SevenNet-0 (machine-learned potential) predicts that neutral V_Te in a sheet of molybdenum(IV) telluride (Te-rich case, periodic cell with 36 atoms) has a defect formation enthalpy ΔHf of 2.03 eV. GGA-PBEsol gives neutral Pb_Sb in Pb5Sb in No. 155 (Pb-rich case, periodic cell with 24 atoms) a defect formation enthalpy ΔHf of -0.01 eV. GFN1-xTB (tight binding) gives neutral Cu_i in fcc copper (27-atom supercell, elemental reference states) a defect formation enthalpy ΔHf of 2.22 eV. GGA-PBE predicts that a neutral Y vacancy in rock-salt YN in Fm-3m (32-atom cell, Y-rich) has a defect formation enthalpy ΔHf of 8.44 eV. GGA-PBE predicts that a neutral Ge vacancy in beta-Ge3N4 in P63/m (28-atom cell, N-rich) (remark: doubtful: it includes the strain energy of another functional's geometry) has a defect formation enthalpy ΔHf of 7.79 eV. GGA-PBEsol gives a neutral C interstitial in TiNbAlC in P-3m1 (32-atom cell, from the pure elements) (remark: doubtful: it includes the strain energy of another functional's geometry) a defect formation enthalpy ΔHf of 1.33 eV. r2SCAN meta-GGA predicts that neutral V_Ni (site 2 of 2) in NiKPS4 in No. 136 (28-atom supercell, elemental reference states) has a defect formation enthalpy ΔHf of 2.33 eV. WC predicts that neutral In_As (site 1 of 5) in Ga5In3As8 in No. 38 (32-atom supercell, elemental reference states) (remark: doubtful: it includes the strain energy of another functional's geometry) has a defect formation enthalpy ΔHf of 2.33 eV. PET-OMat-S (machine-learned potential) predicts that neutral V_Mo (site 4 of 5) in Mo5WTaP7 in No. 156 (42-atom supercell, elemental reference states) has a defect formation enthalpy ΔHf of 2.45 eV. GGA-PBE predicts that neutral Si_Ge (site 3 of 6) in Ge3Si in No. 156 (Si-rich case, periodic cell with 32 atoms) (remark: doubtful: it includes the strain energy of another functional's geometry) has a defect formation enthalpy ΔHf of -0.02 eV. GGA-PBEsol gives neutral Hf_i in AgHfGe in No. 139 (30-atom supercell, elemental reference states) a defect formation enthalpy ΔHf of 3.66 eV. SevenNet-l3i5 (machine-learned potential) predicts that neutral Cu_Ag in AgCu3Mg2 in No. 166 (24-atom supercell, elemental reference states) has a defect formation enthalpy ΔHf of -0.11 eV. PBE+D3 gives neutral V_Te in RbCsTeBr6 in No. 216 (36-atom supercell, elemental reference states) (remark: doubtful: it includes the strain energy of another functional's geometry) a defect formation enthalpy ΔHf of 4.37 eV. GGA-PBEsol predicts that neutral Nb_Sb in niobium iron antimonide half-Heusler (24-atom supercell, elemental reference states) has a defect formation enthalpy ΔHf of 2.63 eV. MACE-MPA-0 (machine-learned potential) predicts that neutral V_Sr in RuHfSr2O6 in No. 87 (30-atom supercell, elemental reference states) has a defect formation enthalpy ΔHf of 5.48 eV. r2SCAN meta-GGA gives neutral V_Se in GaAuGeSe4 in No. 82 (35-atom supercell, elemental reference states) (remark: doubtful: it includes the strain energy of another functional's geometry) a defect formation enthalpy ΔHf of 1.54 eV.